Computed values

[PBEsol ΔSCF on HSE06 geometries] SiO2 on 4H-SiC(11-20), added N atom (bonded to 3 Si at 1.78 to 1.79 Å; 2.5 Å into the 4H-SiC from the interface) at N on C's site with added H (charge 0; 2.1 Å into the 4H-SiC from the interface) in a stack (remark: atoms' shifts narrowly missed their lab check; one small model of the interface): N 1s BE (vs. 4H-SiC VBM, calibrated to one measured line) = 396.70 eV
[r2SCAN] Ru in P6₃/mmc, hexagonal, cleavage along a (0001) plane doped with Sn at Ru sites, 1 Sn per 4 primitive in-plane unit cells (planar density 3.95 × 10¹⁴ cm⁻²), electrically neutral cell, cleaved between layers initially 2.13 Å apart, Sn on the relaxed fracture surface (remark: r2SCAN probably overstates the clean faces' magnetism): QTAIM atomic charge q(Sn) = 0.43 e, minimum Sn-Ru distance = 2.766 Å, vertical position of Sn with respect to the outermost host atom (positive outward) = 0.58 Å
[r2SCAN on r2SCAN+rVV10 geometries] bare anatase-phase TiO₂ (101) substrate, F atom (bonded to C; one of 7 alike) of intact adsorbed octafluorocyclobutane, areal coverage of 0.86 per square nanometer: Q_Bader of F (ground state) = -0.65 e, QTAIM charge of F in the presence of the core hole, including the hole's charge = 0.08 e, core-hole-induced increase in the adsorbate's Bader electron count (overestimates CT) = 0.03, spread of the F 1s initial-state shifts across like atoms (highest minus lowest) = 0.31 eV
[PBEsol on HSE06 geometries] rutile SnO₂, Ir-on-Sn substitution, charge +2, spin 1/2, about D2h symmetry, nucleus: O with 1 Ir at 1.87 Å and 2 Sn at 2.24 Å, 1.87 Å from the atom with the most spin, mean of 2 alike: a_iso(¹⁷O) = 1.65 MHz, anisotropic ¹⁷O hyperfine coupling constant b (A∥ = a + 2b) = 8.00 MHz, ¹⁷O NQCC = -3.22 MHz, Voronoi spin population of the atom = 0.033 electrons
[HSE06] β-SiC, Sc-on-Si substitution, ground-state configuration in each charge state (remark: the spin is unsure; not checked against measurements): change in defect formation energy at -1.5% volumetric strain under hydrostatic deformation, charge state +1, Fermi level at the VBM = 201 meV, change in defect formation energy at +1.5% volumetric strain under hydrostatic deformation, charge state +1, Fermi level at the VBM = -198 meV, strain-induced shift in formation energy for the lowest-energy defect orientation, uniaxial stress along [110], +1% strain, q = +1, EF = E_VBM = -65 meV
[r2SCAN+rVV10//rev-vdW-DF2] reaction Rh(EtCp)(cod)* → Rh(EtCp)* + cod* on Rh(211) precovered with 7.9 NH per nm², 1.78 nm² cell, cod: 1,5-cyclooctadiene (remark: the same calculation in rev-vdW-DF2 missed its lab check on clean surfaces' barriers; the energy of spin polarization is rev-vdW-DF2's; DFT didn't follow the whole path; the slab's lower magnetic state isn't used): activation energy from the adsorbed reactant = 1.84 eV, transition-state energy relative to the gas-phase reactant = 0.58 eV
[harmonic transition-state theory on RPBE//rev-vdW-DF2] reaction Al(Me-amd)(C2H5)* → Al(C2H5)* + Me-amd* on Al/Cu-terminated θ-CuAl2(101), Me-amd: N,N'-dimethylacetamidinate (remark: DFT didn't follow the whole path): log10 k_fwd (s⁻¹) at 200 °C = 5.0, log10 k_fwd (s⁻¹) at 300 °C = 6.3, log10 k_fwd (s⁻¹) at 400 °C = 7.3, log10(k_rev/s⁻¹) at 300 °C, per site at unit coverages = 7.5
[HSE06] HfO₂ in Pca2₁, orthorhombic, Ti-on-Hf substitution, charge +2, spin 1, about C1 symmetry, nucleus: Hf with 7 O at 2.09 to 2.21 Å, 2.17 Å from the atom with the most spin (remark: a lower, rearranged state exists; the electron may be partly the host's own): Voronoi spin population of the atom = -0.011 electrons, PAW-sphere s spin population of the atom = -0.001 electrons, spin-up minus spin-down p occupation in the atom's PAW sphere = -0.001 electrons, d-projected spin magnetization within the atom's PAW sphere = -0.011 electrons
[r2SCAN on HSE06 geometries] C in Fd3̄m, cubic, substitutional Li dopant, charge 0, spin 3/2, about C3v symmetry, nucleus: C with 4 C at 1.53 to 1.55 Å, 4.52 Å from the atom with the most spin, mean of 6 alike (remark: in a test radical the isotropic part was over 25% off the all-electron value): ¹³C Fermi contact term a = 9.71 MHz, dipolar ¹³C hyperfine coupling constant T (A∥ = a_iso + 2T) = 1.81 MHz
[r2SCAN with half a core hole] amorphous In-Ga-Zn oxide (In:Ga:Zn = 3:2:1), O atom (neighbours Ga at 1.85 Å (which has 4 O), In at 2.19 Å (6 O), In at 2.22 Å (4 O); 3.24 Å from the defect) at an O vacancy (charge 0; the missing O was bonded to 3 In and 1 Zn; nearest metals In at 1.9 Å, Zn at 1.9 Å, In at 2.1 Å, In at 3.2 Å and Zn at 3.5 Å), 1 eV broadening, energy scale calibrated to ZnO's measured peak (remark: not checked against measurements; a learned potential made the glass; it may ionize in a larger cell): O K-edge absorption intensity at the top of peak 1 of 3 (as a cross section) = 0.96 Mb, absolute height of the 2nd of 3 peaks in the oxygen K-edge absorption spectrum = 1.05 Mb, σ_abs at the 3rd of 3 O K-edge peaks = 0.48 Mb
[r2SCAN] HfO₂:(Y,H) in the polar Pca2₁ phase, 3.12% cation-site Y and 1.56% anion-site H, stress-free, single Hf₃₁YO₆₃H special quasirandom structure, collective polarization reversal through the nonpolar tetragonal intermediate (remark: not checked against measurements): polarization reversal barrier = 79.7 meV per formula unit, reaction energy of polarization switching, E_final − E_initial, without dopant rearrangement = 6.8 meV per formula unit, half of the polarisation reversal 2P_s along the c-axis = 50.2 μC cm⁻²
[r2SCAN with semicore states] amorphous 1:4:1 indium-gallium-zinc oxide, O atom (bonded to 1 In, 1 Ga and 1 Zn at 1.80 to 2.12 Å), quenched structure 3, no defects (remark: such values missed their lab check; a learned potential made the glass): C_Q (e²qQ/h) of ¹⁷O = 5.45 MHz
[PBEsol with a finer k-mesh on r2SCAN+rVV10 geometries] orthorhombic (Pca2_1) Hf₀.₅Zr₀.₅O₂(111) ferroelectric capacitor with Ru(0001) electrodes at zero bias, 6 cation planes thick, ordered alloy, hcp Ru strained to fit the film, abrupt single-domain model, polarization counted from cubic fluorite, with Zr in place of all the outermost cations at its top interface, polarized toward the top interface (remark: the same calculation in HSE06 missed its lab check): electron injection barrier at the electrode from which the polarization points away = 1.56 eV, electron injection barrier at the electrode to which the polarization points = 1.81 eV, depth of the valence-band maximum below the electrode Fermi level (P away from the interface) = 2.45 eV, depth of the valence-band maximum below the electrode Fermi level (P toward the interface) = 2.20 eV
[r2SCAN on HSE06 geometries] alpha-GaN, B-on-Ga substitution next to a Fe-on-Ga substitution, charge 0, spin 5/2, about C1 symmetry, nucleus: N with 3 Ga at 1.95 Å and 1 Fe at 1.96 Å, 1.96 Å from the atom with the most spin: e²Qq/h (¹⁴N) = -0.77 MHz, Voronoi spin population of the atom = 0.194 electrons
[r2SCAN+rVV10] PbZr₀.₅Ti₀.₅O₃(001) thin-film capacitor (polar tetragonal P4mm phase) with TiN(001) electrodes at zero bias (short circuit), 16 cation planes thick, ending in (Zr,Ti)O2 below and PbO above, ordered alloy, rock-salt TiN strained to fit the film, abrupt single-domain model, polarized toward the top interface (remark: not checked against measurements; the electrode is strained by up to 5.5%): zero-field P⊥ of the film-center structure = 85.2 μC cm⁻², perpendicular strain ε⊥ at the centre of the film, measured from bulk with the same in-plane lattice = 0.1 %
[r2SCAN + transition-state theory with a kT/h prefactor] O dangling bond (backed by one Si) near the interface of SiO₂ on Si(110), 5.7 Å into the amorphous SiO2 from interface 1, total charge 0, reaction: O-H + H′2 → O-H′ + HH′ (remark: one path at one site in one model; the same calculation in HSE06 missed its lab check): log10 of the ZPE-corrected forward rate constant in s⁻¹ at 125 °C = -21.0, log10 of the ZPE-corrected forward rate constant in s⁻¹ at 400 °C = -6.9, zero-point-corrected log10 of the reverse reaction rate in s⁻¹ at 125 °C = -21.1, zero-point-corrected log10 of the reverse reaction rate in s⁻¹ at 400 °C = -7.0
[PBEsol on r2SCAN+rVV10 geometries] a shorted capacitor of polar (Pca21) HfO2 (001) between Mo(110) electrodes, 8 cation planes thick, bcc Mo strained to fit the film, abrupt single-domain model, polarization counted from cubic fluorite, with 1/2 H added for each outermost cation at its top interface, polarized toward the top interface (remark: the same calculation in HSE06 missed its lab check): electron injection barrier at the electrode from which the polarization points away = 1.65 eV, electron injection barrier at the electrode to which the polarization points = 1.97 eV, depth of the valence-band maximum below the electrode Fermi level (P away from the interface) = 2.74 eV, depth of the valence-band maximum below the electrode Fermi level (P toward the interface) = 2.43 eV
[r2SCAN+rVV10] otherwise clean Ge(001)-(2×1) surface, reaction GeCl3* → GeCl2* + Cl* (decomposition of an adsorbed fragment; the group's Cl moves to a surface Ge atom that is two bonds from its site, and its Ge atom bonds to a surface Ge atom that is two bonds from its site) at the two atoms of one dimer (Ge-GeCl3 and Ge-Cl), 2.56 nm² supercell (remark: not checked against measurements; a state with two lone dangling bonds may have a lower, spin-polarized form; other bonds change too): E_rxn = -0.13 eV
[PBE0-D3(BJ) on a saddle from the learned potential OrbMol-v2] the gas-phase oxidative addition Ru(C6H6) + HF → RuH(C6H6)F (remark: not checked against measurements; DFT didn't confirm this saddle): electronic energy of the singlet transition state relative to the separated reactants = 44.8 kJ mol⁻¹
[r2SCAN-D4//ωB97X-D3(BJ)] gas-phase addition WOF4 + SiH3N(CH3)2 → W(N(CH3)2)(SiH3O)F4 (remark: not checked against measurements): ΔH‡ (298 K, singlet path, vs. separated reactants) = 9.0 kJ mol⁻¹
[PW6B95-D3(BJ)//ωB97X-D3(BJ)] initial complex formed between TaBr₃F₂ and HF in the gas phase before protolytic cleavage to TaBr₂F₃ and HBr, singlet state (remark: not checked against measurements): ΔH_298 with respect to the isolated reactants = -25.9 kJ mol⁻¹
[HSE06 on r2SCAN geometries] R3m-phase InGaZnO4 doped on the Zn site at B/(B + Zn) = 11.1 at.% (1.4×10²¹ B atoms/cm³), crystal with separate Ga and Zn layers, neutral dopants in a periodic supercell, undoped r2SCAN lattice parameters, C_s site symmetry, without SOC (remark: this method missed its lab check; another form is close in energy, and other methods may prefer it): calculated electron-induced band gap change in the pristine host (jellium model, equal carrier density) = -0.130 eV, absorption-edge upshift ΔE (undoped host + jellium, same electron concentration n) = 1.257 eV, optical mass m_opt with the donors replaced by host atoms and jellium at the same free-electron count = 0.443 m_0, bare plasma frequency ωp of the dopant-free host with equally many electrons in jellium = 2.06 eV
[r2SCAN+rVV10] tetragonal (P42/nmc) HfO2 with La on 6.25% of the cation sites and W on 3.12% of the cation sites, stress-free, one quasi-random Hf29La2WO64 cell (remark: not checked against measurements; the tetragonal cell is distorted, and is tetragonal only on average): polycrystalline bulk modulus in the Hill approximation = 194 GPa, Hill-averaged shear modulus = 55 GPa
[RPBE//r2SCAN+rVV10] monolayer MoS2, with one top S in 16 missing, reaction TiCl4 → TiCl3* + Cl* (dissociative adsorption), 1.40 nm² supercell (remark: not checked against measurements; its electronic state is in doubt): reaction energy from separated reactants to product = 1.86 eV
[transition-state theory on HSE06//r2SCAN+rVV10 with r2SCAN+rVV10's prefactor] a single Pb adatom on monolayer WS2 (remark: the same calculation in r2SCAN+rVV10 missed its lab check on barriers): surface-diffusion hop rate per path, lowest-barrier direction, 25 °C = 1e+07 s⁻¹, surface-diffusion hop rate per path, lowest-barrier direction, 100 °C = 9e+07 s⁻¹, surface-diffusion hop rate per path, lowest-barrier direction, 250 °C = 1.1e+09 s⁻¹, surface-diffusion hop rate per path, lowest-barrier direction, 400 °C = 4.4e+09 s⁻¹
[ωB97X-D3(BJ)] TS of the silylation GeCl₄(g) + Si₂Cl₆(g) → GeCl₃SiCl₃(g) + SiCl₄(g), singlet pathway: distance between the Ge and Cl atoms of the bond being broken = 2.28 Å, Ge-Cl Mayer bond order (breaking bond) = 0.62, r_Si–Si (bond being broken) = 2.93 Å, Mayer bond order of the breaking Si-Si bond = 0.42, forming Ge–Si bond length = 3.09 Å, forming-bond Ge-Si Mayer BO = 0.35
[ωB97X-D3(BJ)] gas-phase Hhfac-elimination reaction Rh(hfac)(CO)₂ + N₂H₄ → Rh(NH₂NH)(CO)₂ + Hhfac, Hhfac: hexafluoroacetylacetone (enol), hfac: hexafluoroacetylacetonate: length of the newly formed Rh–N bond in the first product = 2.01 Å, Mayer bond order (MBO) of the newly formed Rh–N bond in the first product = 1.17, Hirshfeld atomic charge of rhodium in product 1 = 0.15 e, length of the newly formed H–O bond in the second product = 0.99 Å, Mayer bond order (MBO) of the newly formed H–O bond in the second product = 0.88
[LAK on r2SCAN geometries] amorphous In-Zn mixed oxide with a molar In-to-Zn ratio of 1:5, O atom (bonded to 1 In and 3 Zn at 1.84 to 2.16 Å), quenched structure 3, no defects (remark: such values missed their lab check; a learned potential made the glass): C_Q (e²qQ/h) of ¹⁷O = 1.21 MHz
[HISS] V_O near the orthorhombic HfO₂(100)/amorphous SiO₂ interface, offset 0.3 Å from interface no. 1 toward the interior of the orthorhombic HfO₂ (remark: one site in one model; the same calculation in HSE06 missed its lab check): thermodynamic transition level (0/-1) with respect to the valence band maximum of orthorhombic HfO₂ = 5.74 eV, thermodynamic transition level (-1/-2) with respect to the valence band maximum of orthorhombic HfO₂ = 5.87 eV
[rev-vdW-DF2 on r2SCAN+rVV10 geometries] non-crystalline Ta₃N₅, reaction Ta-N + HBr → Ta-Br + H-N of one molecule with one Ta-N bond, for cleavage of one 2 Å bond selected for a low transition-state energy, where the attacked Ta has 5 N neighbors and the departing N has 3 Ta neighbors, with angles of 113° and 137° to the bond at that N (remark: the same calculation in r2SCAN+rVV10 missed its lab check on reaction energies; a learned potential made the glass; other bonds change too; the search is unsure in glasses with a metal; the molecule splits at another bond first; the attacked bond doesn't fully break): net reaction energy E_rxn (reference: molecule in vacuum and empty glass matrix, negative values favorable) = 0.44 eV
[binary-encounter-Bethe (BEB) theory on Hartree-Fock orbitals with an ωB97M-V threshold] gaseous AsH2(NEtMe), name: (ethylmethylamino)arsine (remark: this method missed its lab check): maximum of the total ionization cross section σ_ion(E) for electron collisions = 15.0 Å²
[r2SCAN+rVV10] β-Si₃N₄(101̄0) with surface densities of 4.5 nm⁻² for NH₂ and 4.5 nm⁻² for NH, band of the Si-N stretch of NH2 bonded to Si (2 modes per cell) at the reacting site after the step N-H* + Hf(NMe2)4 → N-Hf(NMe2)3* + HNMe2, 1.3 nm² surface cell (remark: the product may have lower forms): mean length of the bonds involved in the stretch = 1.733 Å, axial component of the bond's Cartesian interatomic force constant = 19.4 eV/Å², fraction of the band's vibrational character from the assigned motion = 79 %